Simulation summary

Formula; Space group; Case; Theory; Remark; Result
MgO2Zn; R-3m, rhombohedral; -1% uniaxial strain along [0001]; PBEsol; -; "minimum optical phonon frequency ω_min at the Γ point (imaginary modes negative) 110.6 cm^-1; one-third of the trace of the high-frequency dielectric tensor 4.097; direction-averaged n(0) 2.024"
HfO10Zr4; R-3m, rhombohedral; -; SevenNet-l3i5 (machine-learned potential); -; bulk modulus B_0 236 GPa
EuAl2Si2; P-3m1; -; r2SCAN; doubtful; "density of states N(E) averaged over approximately E_F ± 0.2 eV 0.529 states/eV per atom; spin polarization ratio near the Fermi energy 77.93 %"
Al3As4Ga; Amm2, orthorhombic; -1.5% uniaxial strain along [100]; r2SCAN+D3(BJ)-ATM; without LO-TO splitting; maximum zone-center phonon frequency (no LO-TO splitting) 396 cm^-1
O3SbTi; Pm-3m, cubic; at 4 GPa; LDA; -; density of states N(E) averaged over approximately E_F ± 0.2 eV 0.421 states/eV per atom
HfS4Zr; P1, triclinic; -; PET-OMat-S+D3(BJ) (machine-learned potential); -; enthalpy of formation -1.69 eV/atom
BHfIr6Zr; P4mm, tetragonal; -; PBEsol; -; theoretical energy gap 0.00 eV
Al3P2As; P3m1; +0.5% uniaxial strain along [0001]; PBEsol; -; volume per atom 21.3 A^3/atom
Sn2CGe; P-4m2; -; optB88-vdW; -; enthalpy of formation 0.63 eV/atom
LiSc; P4/nmm; P4/nmm order with 17% unlike pairs; LDA; -; density of states N(E) averaged over approximately E_F ± 0.2 eV 1.222 states/eV per atom
AuInSSe; P3m1; -; PBE+D3; doubtful: the k-mesh, or the interpolation on it, may be too coarse; density of states N(E) averaged over approximately E_F ± 0.2 eV 0.225 states/eV per atom
MnTe; Cmc2_1, orthorhombic; +0.75% uniaxial strain along [010]; PET-OMat-S (machine-learned potential); doubtful; "E(ε) − E(0) 0.209 meV atom⁻¹; uniaxial stress (+ tensile, − compressive) 0.240 GPa"
B2In2N3P; P3m1, trigonal; -; r2SCAN+D3(BJ); -; "density 5.115 g/cm3; average nearest-neighbor distance 1.996 Å; lattice parameter a 2.703 Å; length of lattice vector c 16.64 Å; mean distance between the In site and its first-shell neighbors 2.690 Å"
AlN; -; +1% biaxial strain in the (10-10) plane; PBE; -; average electron effective mass 0.29 m_0
Au3CuSn4; P2/m, monoclinic; +1.5% uniaxial strain along [001]; PET-OMat-S (machine-learned potential); -; "E(ε) − E(0) 0.812 meV atom⁻¹; uniaxial stress (+ tensile, − compressive) 0.746 GPa"
SbScSe2Te; -; freestanding sheet; HSEsol; -; theoretical min. direct gap 1.020 eV
SeTeTi; -; freestanding sheet; PBEsol; -; "average nearest-neighbor distance 2.597 Å; vertical distance between the top and bottom atoms 3.286 Å; lattice parameter a 3.570 Å; average Ti-site bond length (6 nearest neighbors) 2.641 Å"
O9PbSr3Ti2; P-3m1, trigonal; -; MACE-MPA-0 (machine-learned potential); -; enthalpy of formation -2.77 eV/atom
CrKSe2; R3m, rhombohedral; on the lattice of KTiSe2; PBEsol; -; "average nearest-neighbor distance 2.723 Å; average Cr-site bond length (6 nearest neighbors) 2.543 Å"
Al3AsPSb; Cm, monoclinic; on the lattice of Ga3PAsSb; MS2; -; theoretical min. direct gap 1.093 eV
GaIn3SSe3; P3m1, trigonal; +1.5% biaxial strain in the (0001) plane; r2SCAN+rVV10; without LO-TO splitting; maximum zone-center phonon frequency (no LO-TO splitting) 274 cm^-1
O8Sn3Ti; Immm, orthorhombic; -; PBE; -; "density 6.061 g/cm3; average nearest-neighbor distance 2.024 Å; lattice parameter a 6.363 Å; b-axis lattice constant 6.763 Å; length of lattice vector c 6.773 Å; average Sn-site bond length (6 nearest neighbors) 2.089 Å"
HfS5SeSn2; -; freestanding sheet; HSE06@PBE; doubtful; valence band maximum below the vacuum level 6.87 eV
Al6GaP7; Cm, monoclinic; -2% biaxial strain in the (010) plane; r2SCAN; -; volume per atom 20.0 A^3/atom